tetragonal intermetallic FeCo4Pd3 (space group I4/mmm)
functional: LDA
D(E) averaged from about 0.4 eV below to about 0.4 eV above E_F: 1.135 states/eV per atom
electron spin polarization in an energy window around E_F: -58.58 %
max. atomic spin moment m_s: 2.761 μB

monoclinic ordered Hf0.5Zr0.25Ti0.25Si (space group Pm)
functional: TPSS
D(E) averaged from about 0.4 eV below to about 0.4 eV above E_F: 0.326 states/eV per atom

trigonal cobalt aluminum gallium germanide (Co4Al4GaGe) (space group P-3m1), 1 + 1 superlattice
functional: GGA-PBEsol
D(E) averaged from about 0.4 eV below to about 0.4 eV above E_F: 0.698 states/eV per atom

tetragonal intermetallic Cd4CoCu3 (space group P4/mmm)
functional: LDA
D(E) averaged from about 0.4 eV below to about 0.4 eV above E_F: 0.532 states/eV per atom
electron spin polarization in an energy window around E_F: -21.01 %
G_Hill: 32.13 GPa
Hill Young's modulus E_H: 89.16 GPa
elastic stiffness constant C11: 213.0 GPa
elastic stiffness constant C12: 53.82 GPa

tetragonal lanthanum vanadium nitride (LaVN2) (space group P4/mmm)
functional: optB88-vdW
D(E) averaged from about 0.4 eV below to about 0.4 eV above E_F: 0.413 states/eV per atom

monoclinic lanthanum scandium zirconium phosphide (LaScZr2P4) (space group P21/m), 2 + 2 superlattice
functional: HSE
D(E) averaged from about 0.4 eV below to about 0.4 eV above E_F: 0.286 states/eV per atom

orthorhombic ordered ScZr1.5Ti1.5P2 (space group Pmn21), 2 + 2 superlattice
functional: LDA
D(E) averaged from about 0.4 eV below to about 0.4 eV above E_F: 0.709 states/eV per atom

tetragonal ordered RuCoCuAl0.5Ga0.5 (space group P4mm), 1 + 1 superlattice
functional: PBEsol+SOC
D(E) averaged from about 0.4 eV below to about 0.4 eV above E_F: 1.102 states/eV per atom
max. atomic spin moment m_s: 1.046 μB
maximum magnitude of the site-projected orbital moment: 0.066 μB